First-principles data

Within Eliashberg theory (on r2SCAN's linear response, with PBEsol's spin-orbit correction), Sn3 Sr1 (space group R-3m) is found to have a ξ_0 (clean limit, r2SCAN + any SOC correction) of 160 nm, an electron–phonon coupling constant times mean square phonon energy (r2SCAN, including any spin–orbit correction) of 60 meV² and an Allen-Dynes logarithmic average frequency ω_ln (r2SCAN, any SOC correction included) of 7.5 meV. Ge1 Ta2 V3 (space group P6_3/mmc) was studied in Eliashberg theory (on r2SCAN's linear response, with PBEsol's spin-orbit correction), where its ξ_0 (clean limit, r2SCAN + any SOC correction) equals 11 nm, its electron–phonon coupling constant times mean square phonon energy (r2SCAN, including any spin–orbit correction) equals 468 meV² and its ω_log equals 18.1 meV. Ru3 Ta1 (space group Pm-3m) was studied in Eliashberg theory (on r2SCAN's linear response, with PBEsol's spin-orbit correction), where its ξ_0 (clean limit, r2SCAN + any SOC correction) equals 69 nm, its product λ⟨ω²⟩ of EPC constant and mean square phonon frequency equals 251 meV² and its Allen-Dynes logarithmic average frequency ω_ln (r2SCAN, any SOC correction included) equals 16.4 meV. Within Eliashberg theory (on r2SCAN's linear response, with PBEsol's spin-orbit correction), Hf4BN3 (space group Pm-3m) is found to have a ξ_0 (clean limit, r2SCAN + any SOC correction) of 146 nm, an electron–phonon coupling constant times mean square phonon energy (r2SCAN, including any spin–orbit correction) of 1041 meV² and an Allen-Dynes logarithmic average frequency ω_ln (r2SCAN, any SOC correction included) of 25.8 meV. Au3 Ca2 In4 Si2 (space group Cmmm) was studied in Eliashberg theory (on r2SCAN's linear response, with PBEsol's spin-orbit correction), where its ξ_0 (clean limit, r2SCAN + any SOC correction) equals 666 nm, its electron–phonon coupling constant times mean square phonon energy (r2SCAN, including any spin–orbit correction) equals 158 meV² and its ω_log equals 11.6 meV. Within Eliashberg theory (on r2SCAN's linear response, with PBEsol's spin-orbit correction), ScHfN2 (space group I41/amd) (spin-orbit: if heavy) is found to have a ξ_0 (clean limit, r2SCAN + any SOC correction) of 425 nm, a relative width of the superconducting gap distribution on the Fermi surface in r2SCAN, with any spin-orbit coupling correction of 49 % and an electron–phonon coupling constant times mean square phonon energy (r2SCAN, including any spin–orbit correction) of 1046 meV². Within Eliashberg theory (on r2SCAN's linear response, with PBEsol's spin-orbit correction), InSb-IV (space group Cmcm) is found to have a ξ_0 (clean limit, r2SCAN + any SOC correction) of 180 nm, an electron–phonon coupling constant times mean square phonon energy (r2SCAN, including any spin–orbit correction) of 75 meV² and an Allen-Dynes logarithmic average frequency ω_ln (r2SCAN, any SOC correction included) of 6.9 meV. L21 MgNi2Sb was studied in Eliashberg theory (on r2SCAN's linear response, with PBEsol's spin-orbit correction), where its ξ_0 (clean limit, r2SCAN + any SOC correction) equals 410 nm, its electron–phonon coupling constant times mean square phonon energy (r2SCAN, including any spin–orbit correction) equals 83 meV² and its Allen-Dynes logarithmic average frequency ω_ln (r2SCAN, any SOC correction included) equals 9.5 meV. Within Eliashberg theory (on r2SCAN's linear response, with PBEsol's spin-orbit correction), Mo1 Ta4 (space group I4/m) is found to have a ξ_0 (clean limit, r2SCAN + any SOC correction) of 91 nm, an electron–phonon coupling constant times mean square phonon energy (r2SCAN, including any spin–orbit correction) of 185 meV² and an Allen-Dynes logarithmic average frequency ω_ln (r2SCAN, any SOC correction included) of 14.2 meV. Within Eliashberg theory (on r2SCAN's linear response, with PBEsol's spin-orbit correction), Bi1 Ge1 Te3 (space group R3m) is found to have a ξ_0 (clean limit, r2SCAN + any SOC correction) of 140 nm, an electron–phonon coupling constant times mean square phonon energy (r2SCAN, including any spin–orbit correction) of 57 meV² and an Allen-Dynes logarithmic average frequency ω_ln (r2SCAN, any SOC correction included) of 6.0 meV. Within Eliashberg theory (on r2SCAN's linear response, with PBEsol's spin-orbit correction), Al3 Re1 Y2 (space group R-3m) (spin-orbit: if heavy) is found to have a ξ_0 (clean limit, r2SCAN + any SOC correction) of 237 nm, a relative width of the superconducting gap distribution on the Fermi surface in r2SCAN, with any spin-orbit coupling correction of 54 % and a product λ⟨ω²⟩ of EPC constant and mean square phonon frequency of 189 meV². In5Te6 (space group R-3m) (spin-orbit: if heavy) was studied in Eliashberg theory (on r2SCAN's linear response, with PBEsol's spin-orbit correction), where its ξ_0 (clean limit, r2SCAN + any SOC correction) equals 254 nm, its relative width of the superconducting gap distribution on the Fermi surface in r2SCAN, with any spin-orbit coupling correction equals 31 % and its electron–phonon coupling constant times mean square phonon energy (r2SCAN, including any spin–orbit correction) equals 52 meV². rock-salt HfN was studied in Eliashberg theory (on r2SCAN's linear response, with PBEsol's spin-orbit correction), where its ξ_0 (clean limit, r2SCAN + any SOC correction) equals 55 nm, its electron–phonon coupling constant times mean square phonon energy (r2SCAN, including any spin–orbit correction) equals 1195 meV² and its Allen-Dynes logarithmic average frequency ω_ln (r2SCAN, any SOC correction included) equals 22.2 meV. Ag1 Se4 Sn3 (space group Cmmm) was studied in Eliashberg theory (on r2SCAN's linear response, with PBEsol's spin-orbit correction), where its ξ_0 (clean limit, r2SCAN + any SOC correction) equals 53 nm, its product λ⟨ω²⟩ of EPC constant and mean square phonon frequency equals 96.8 meV² and its Allen-Dynes logarithmic average frequency ω_ln (r2SCAN, any SOC correction included) equals 8.0 meV. C4 Hf1 Ta3 (space group Pm-3m) was studied in Eliashberg theory (on r2SCAN's linear response, with PBEsol's spin-orbit correction), where its ξ_0 (clean limit, r2SCAN + any SOC correction) equals 77 nm, its electron–phonon coupling constant times mean square phonon energy (r2SCAN, including any spin–orbit correction) equals 1200 meV² and its Allen-Dynes logarithmic average frequency ω_ln (r2SCAN, any SOC correction included) equals 20.3 meV. Hf1 Rh1 Si1 (space group Pnma) was studied in Eliashberg theory (on r2SCAN's linear response, with PBEsol's spin-orbit correction), where its ξ_0 (clean limit, r2SCAN + any SOC correction) equals 46 nm, its electron–phonon coupling constant times mean square phonon energy (r2SCAN, including any spin–orbit correction) equals 322 meV² and its ω_log equals 16.1 meV. Ru2 Ta1 Ti1 (space group Fm-3m) was studied in Eliashberg theory (on r2SCAN's linear response, with PBEsol's spin-orbit correction), where its ξ_0 (clean limit, r2SCAN + any SOC correction) equals 48 nm, its product λ⟨ω²⟩ of EPC constant and mean square phonon frequency equals 268 meV² and its Allen-Dynes logarithmic average frequency ω_ln (r2SCAN, any SOC correction included) equals 17.1 meV. S3 Sn2 (space group P-3m1) was studied in Eliashberg theory (on r2SCAN's linear response, with PBEsol's spin-orbit correction), where its ξ_0 (clean limit, r2SCAN + any SOC correction) equals 551 nm, its electron–phonon coupling constant times mean square phonon energy (r2SCAN, including any spin–orbit correction) equals 113 meV² and its ω_log equals 7.5 meV. Nb3 Te1 (space group Pm-3n) was studied in Eliashberg theory (on r2SCAN's linear response, with PBEsol's spin-orbit correction), where its ξ_0 (clean limit, r2SCAN + any SOC correction) equals 117 nm, its electron–phonon coupling constant times mean square phonon energy (r2SCAN, including any spin–orbit correction) equals 262 meV² and its Allen-Dynes logarithmic average frequency ω_ln (r2SCAN, any SOC correction included) equals 18.8 meV. AlB2-type TaB2 was studied in Eliashberg theory (on r2SCAN's linear response, with PBEsol's spin-orbit correction), where its ξ_0 (clean limit, r2SCAN + any SOC correction) equals 37 nm, its electron–phonon coupling constant times mean square phonon energy (r2SCAN, including any spin–orbit correction) equals 1664 meV² and its Allen-Dynes logarithmic average frequency ω_ln (r2SCAN, any SOC correction included) equals 19.0 meV. Within Eliashberg theory (on r2SCAN's linear response, with PBEsol's spin-orbit correction), B2 W3 (space group Cmmm) (spin-orbit: if heavy) is found to have a ξ_0 (clean limit, r2SCAN + any SOC correction) of 138 nm, a relative width of the superconducting gap distribution on the Fermi surface in r2SCAN, with any spin-orbit coupling correction of 20 % and an electron–phonon coupling constant times mean square phonon energy (r2SCAN, including any spin–orbit correction) of 572 meV². Within Eliashberg theory (on r2SCAN's linear response, with PBEsol's spin-orbit correction), Hf2 N1 Si1 (space group P6_3/mmc) is found to have a ξ_0 (clean limit, r2SCAN + any SOC correction) of 217 nm, an electron–phonon coupling constant times mean square phonon energy (r2SCAN, including any spin–orbit correction) of 492 meV² and an Allen-Dynes logarithmic average frequency ω_ln (r2SCAN, any SOC correction included) of 18.7 meV. Within Eliashberg theory (on r2SCAN's linear response, with PBEsol's spin-orbit correction), ScHf4N5 (space group R-3m) is found to have a ξ_0 (clean limit, r2SCAN + any SOC correction) of 93 nm, an electron–phonon coupling constant times mean square phonon energy (r2SCAN, including any spin–orbit correction) of 1097 meV² and an Allen-Dynes logarithmic average frequency ω_ln (r2SCAN, any SOC correction included) of 26.0 meV. Within Eliashberg theory (on r2SCAN's linear response, with PBEsol's spin-orbit correction), C2 Sc2 W1 (space group C2/m) (spin-orbit: if heavy) is found to have a ξ_0 (clean limit, r2SCAN + any SOC correction) of 328 nm and an electron–phonon coupling constant times mean square phonon energy (r2SCAN, including any spin–orbit correction) of 822 meV². Within Eliashberg theory (on r2SCAN's linear response, with PBEsol's spin-orbit correction), La3 N1 Sn1 (space group Pm-3m) is found to have a ξ_0 (clean limit, r2SCAN + any SOC correction) of 237 nm, an electron–phonon coupling constant times mean square phonon energy (r2SCAN, including any spin–orbit correction) of 171 meV² and an ω_log of 11.4 meV. Nb5 W3 (space group Im-3m) (spin-orbit: if heavy) was studied in Eliashberg theory (on r2SCAN's linear response, with PBEsol's spin-orbit correction), where its ξ_0 (clean limit, r2SCAN + any SOC correction) equals 195 nm, its relative width of the superconducting gap distribution on the Fermi surface in r2SCAN, with any spin-orbit coupling correction equals 52 % and its electron–phonon coupling constant times mean square phonon energy (r2SCAN, including any spin–orbit correction) equals 229 meV². Within Eliashberg theory (on r2SCAN's linear response, with PBEsol's spin-orbit correction), Ag1 Pt3 Sc4 (space group R-3m) is found to have a ξ_0 (clean limit, r2SCAN + any SOC correction) of 264 nm, an electron–phonon coupling constant times mean square phonon energy (r2SCAN, including any spin–orbit correction) of 76 meV² and an ω_log of 6.4 meV. Within Eliashberg theory (on r2SCAN's linear response, with PBEsol's spin-orbit correction), ThAuSi (space group P-6m2) is found to have a ξ_0 (clean limit, r2SCAN + any SOC correction) of 68 nm, an electron–phonon coupling constant times mean square phonon energy (r2SCAN, including any spin–orbit correction) of 128 meV² and an ω_log of 7.5 meV. Within Eliashberg theory (on r2SCAN's linear response, with PBEsol's spin-orbit correction), pyrite-type Ir3Te8 (space group R-3) is found to have a ξ_0 (clean limit, r2SCAN + any SOC correction) of 221 nm, an electron–phonon coupling constant times mean square phonon energy (r2SCAN, including any spin–orbit correction) of 88 meV² and an Allen-Dynes logarithmic average frequency ω_ln (r2SCAN, any SOC correction included) of 9.9 meV. Pd3 Te4 (space group P-3m1) (spin-orbit: if heavy) was studied in Eliashberg theory (on r2SCAN's linear response, with PBEsol's spin-orbit correction), where its ξ_0 (clean limit, r2SCAN + any SOC correction) equals 267 nm and its electron–phonon coupling constant times mean square phonon energy (r2SCAN, including any spin–orbit correction) equals 77 meV². Within Eliashberg theory (on r2SCAN's linear response, with PBEsol's spin-orbit correction), Ta5 W1 (space group C2/m) is found to have a ξ_0 (clean limit, r2SCAN + any SOC correction) of 106 nm, a product λ⟨ω²⟩ of EPC constant and mean square phonon frequency of 161 meV² and an Allen-Dynes logarithmic average frequency ω_ln (r2SCAN, any SOC correction included) of 13.3 meV. Within Eliashberg theory (on r2SCAN's linear response, with PBEsol's spin-orbit correction), Ge2 Ir2 La1 (space group P4/nmm) is found to have a ξ_0 (clean limit, r2SCAN + any SOC correction) of 310 nm, an electron–phonon coupling constant times mean square phonon energy (r2SCAN, including any spin–orbit correction) of 117 meV² and an Allen-Dynes logarithmic average frequency ω_ln (r2SCAN, any SOC correction included) of 11.4 meV.